Formula & Space group & Case & Method & Result \\
\hline
Rb$_{3}$NaW$_{2}$O$_{8}$ & P$\bar{3}$m1, no. 164 & vanadium on the W site, 1 in 6 & r2SCAN+rVV10 & net spin moment of the cell 1 μB; largest spin moment on one atom 0.382 μB \\
WTiC2 & P31m & - & hybrid DFT (HSE06) & calculated band gap 0.0 eV \\
RuNi$_{5}$ & Pmmn, no. 59 & - & HISS & calculated band gap 0.0 eV \\
GeSi4C2 & Cm & neutral H interstitial, 42-atom cell & hybrid DFT (HSE06) & density of states within about 0.4 eV of the Fermi level 0.102 states/eV per atom \\
Nb$_{2}$W & - & thin film exposing the (001) face, about 10 Å thick & optPBE-vdW & density of states within about 0.2 eV of the Fermi level 1.253 states/eV per atom \\
HfTa$_{4}$Nb$_{2}$C$_{7}$ & P$\bar{1}$, no. 2 & neutral missing Nb atom, 28-atom cell & optB88-vdW & density of states within about 0.4 eV of the Fermi level 0.258 states/eV per atom \\
Sb$_{3}$AsAg$_{4}$Se$_{8}$ & R$\bar{3}$m, no. 166 & - & r2SCAN+D3(BJ) & energy of formation -0.2 eV per atom \\
Zn2TiO4 & P4322 & Si substituting for Zn (6-fold site), 1 in 8 & AK13 & net spin moment of the cell 2 μB; largest spin moment on one atom 0.904 μB \\
Mn$_{3}$N$_{2}$ & P4/mmm, no. 123 & Y on the Mn site (14-fold site), 1 in 24 & DFT (r2SCAN) & density of states within about 0.4 eV of the Fermi level 0.314 states/eV per atom; spin polarisation near the Fermi level -4.92 %; net spin moment of the cell 3.995 μB; largest spin moment on one atom 3.585 μB \\
Cu$_{2}$ZnCdGa$_{2}$S$_{6}$ & P1, no. 1 & - & DFT-PBEsol & hole mass (harmonic mean over directions) 0.318 m_e; shear modulus (Hill average) 31.75 GPa; Young's modulus (Hill average) 84.04 GPa; highest zone-centre vibration of the computed cell 366.5 cm⁻¹; energy of mixing from CuCdGaS3 and CuZnGaS3 in the Cm structure -1.489 meV/atom; Poisson's ratio (Hill average) 0.324 \\
EuRhSi$_{3}$ & I4mm, no. 107 & - & MACE-MPA-0 (machine-learned potential) & volume 18 Å³ per atom \\
LaAg$_{2}$Zn & R$\bar{3}$m, no. 166 & neutral antisite Zn on the La sublattice, 32-atom cell, from the pure elements & r2SCAN+D3(BJ) & defect formation energy 2.0 eV \\